Calculated properties

At the r2SCAN level, ZnIrHf (space group Pnma, orthorhombic) shows a density of 14.38 g/cm³, an energy above competing phases of 99 meV/atom, a cohesive energy of 5.71 eV/atom and a states at Fermi level of 0.35 per eV per atom.